DFT results

Q: What does r²SCAN+rVV10 give for an unsupported (100) nanosheet comprising 6 cationic layers of orthorhombic Pca21-ZrO2 (P ∥ c, bare 1×2 surface cell (51 Å²), 1 Sn_Zr in the outermost cation layer) (remark: this method missed its lab check; the doped film is only metastable; the doped film is only metastable with the dopants in the middle)?
A: The segregation energy from the film's middle (negative if favorable) is -0.297 eV per Sn.